Compound & Space group & System & Functional & Remark & Maximum site-projected spin moment [μB] \\
\hline
H2CuSeO5 & P-1 & neutral O vacancy (site 5 of 5), 36-atom cell & PBEsol & - & 0.662 \\
TiMnO4 & P2/c & (001) surface, 4.9 Å film & HISS & not the ground state & 2.709 \\
YScO3 & Pnma & Te substituting for Sc, 1 in 8 & PBEsol & doubtful: the cell may not be fully relaxed & 0.190 \\
Na2CuF4 (sodium copper fluoride) & P2_1/c & (010) slab, 4.6 Å film & LDA & - & 0.629 \\
Sn4Ge4AsO15 & Imm2 & - & PBEsol+D3 & doubtful: the moment doesn't fit the electron count, so bands are partly filled on this k-mesh & 0.570 \\
Ti2MnS6 (titanium manganese sulfide) & C2/m & - & r2SCAN+rVV10 & - & 3.046 \\
pyrochlore manganese pyroantimonate & - & - & HSE06 & not the ground state & 4.505 \\
H2MnOCl2(100) & Pnma & 4.4 Å film & N12 & - & 4.431 \\
Rb4SSe & R-3m & barium on the rubidium site (10-fold site), 1 in 16 & B3PW91 & - & 0.010 \\
CoSb2O3Br2 & - & ultrathin sheet & r²SCAN & not the ground state & 2.545 \\
BaEu2NiO5 (barium europium nickel oxide) & Immm & (100) slab, 3.8 Å film & HSE06 & - & 5.992 \\
intermetallic RuIrCo4(010) & Amm2 & 7.8 Å film & HSE06 & - & 2.240 \\